{"compound": "non-crystalline InGaZnO4 formed by cooling at 3 kelvin per picosecond", "system": "Zn atom (neighbours O at 2.02, 2.04, 2.10 and 2.11 Å; H at 1.76 Å; nearest metal Zn at 2.77 Å; 1.76 Å from the defect) at interstitial H (charge -1; as H on metal; nearest metals Zn at 1.8 Å, In at 2.0 Å, Zn at 2.1 Å, Ga at 3.1 Å and Ga at 3.4 Å)", "method": "r2SCAN ΔSCF", "remark": "not checked against measurements; a learned potential made the glass; usually not the lowest form at this charge; includes a lasting rearrangement of the glass; without the cell's charged background, about 0.2 eV higher per unit of positive charge", "Zn 2p chemical shift in binding energy, referenced to the average of all Zn sites in the defect-free film [eV]": -0.02}